## Sn4Cu4Ti3 (101) surface (space group I-42m, No. 121)
DFT-r2SCAN results
surface energy: 1.51 J/m^2

## Zr12Li25CN23 (space group Cm, No. 8)
DFT-r2SCAN results
atomic volume: 10.0 Å3/atom

## CaAg5Al7 (space group Imm2)
DFT-r2SCAN results
ΔE_f: -0.15 eV per atom

## Al2Co3Si (space group P-3m1, No. 164)
DFT-r2SCAN results
shear modulus G: 120 GPa
E: 301 GPa

## InSc15Fe7BaS32 (space group Cm, No. 8)
DFT-HSE06 results
calculated band gap: 1.71 eV

## Ni2Y2S (space group R-3m, No. 166)
DFT-PBEsol results
ΔE_f: -1.08 eV per atom

## PdFe3 (space group P4/mmm, No. 123)
DFT-r2SCAN results
site magnetic moment (max.): 3.33 μ_B
volume magnetization μ_0M: 2.04 T
magnitude of the spin polarisation P at the Fermi energy: 49 %
energy advantage of parallel spin alignment over the best alternative arrangement: 29 meV per magnetic atom

## Cu2TeI (space group R3m, No. 160)
rev-vdW-DF2 results
ΔE_f: -0.06 eV per atom